Calculated properties

MS2 gives tetragonal Hg5S2SeTe2 in I4mm an electronic density of states near the Fermi level (within about 0.2 eV) of 0.459 states/eV per atom.
DFT-PBE gives WMoN in I-4m2 an electronic density of states near the Fermi level (within about 0.2 eV) of 0.635 states/eV per atom.
DFT-PBEsol predicts that B2 AlCo (on the lattice of CoFe) has an electronic density of states near the Fermi level (within about 0.2 eV) of 0.384 states/eV per atom, a Fermi velocity averaged over the Fermi surface of 3.126 10⁵ m/s and a maximum site-projected spin moment of 0.000 μB.
RPBE gives trigonal SnGeCO in P3m1 (remark: doubtful) an electronic density of states near the Fermi level (within about 0.2 eV) of 0.067 states/eV per atom.
DFT-PBE predicts that Pt3NiGe2Si2 in Pm has an electronic density of states near the Fermi level (within about 0.2 eV) of 0.300 states/eV per atom.
BLYP gives Ga2PSb in P3m1 (-1% biaxial strain in the (0001) plane) an electronic density of states near the Fermi level (within about 0.2 eV) of 0.065 states/eV per atom, a ΔE vs. the undeformed cell of 1.790 meV per atom and a mean in-plane stress (negative in compression) of -1.143 GPa.
PBEsol+SOC gives AuAg2Sn2 in Aea2 an electronic density of states near the Fermi level (within about 0.2 eV) of 0.309 states/eV per atom.
DFT-PBEsol predicts that PtNiAl2 in Pmn21 (-3% biaxial strain in the (100) plane, other dimensions held) has an electronic density of states near the Fermi level (within about 0.2 eV) of 0.327 states/eV per atom, a ΔE vs. the undeformed cell of 26.92 meV per atom and a mean in-plane stress (negative in compression) of -11.22 GPa.
DFT-PBEsol predicts that white tin (Sn) (-0.8% uniaxial strain along [110]) has an electronic density of states near the Fermi level (within about 0.2 eV) of 0.467 states/eV per atom, a Fermi velocity averaged over the Fermi surface of 13.02 10⁵ m/s, a ΔE vs. the undeformed cell of 0.416 meV per atom and a uniaxial tensile stress (negative in compression) of -0.626 GPa.
DFT (LDA) gives tetragonal NbBiPb2O6 in P4/mmm an electronic density of states near the Fermi level (within about 0.2 eV) of 0.178 states/eV per atom.
DFT (r2SCAN) gives cubic Laves phase Al2Lu (on the lattice of ScAl2) an electronic density of states near the Fermi level (within about 0.2 eV) of 0.564 states/eV per atom.
DFT (r2SCAN) predicts that cubic ReScSr2O6 in Fm-3m (+2.25% biaxial strain in the (001) plane) has an electronic density of states near the Fermi level (within about 0.2 eV) of 0.283 states/eV per atom.